compound	system	functional	remark	breaking Ru-C bond distance at the TS [Å]	net Bader charge of the adsorbate at the transition state [e]	ZPE(TS) − ZPE(reactant state) [eV]
reaction RuCp2* → Ru(Cp)* + (Cp)* on Al-terminated RuAl(100) precovered with 6.2 CH3 per nm²	slab cell with a surface area of 1.61 nm²	rev-vdW-DF2	the saddle has no imaginary mode on a rigid slab; a lower path may have been missed; DFT didn't follow the whole path	2.75	-1.18	-0.15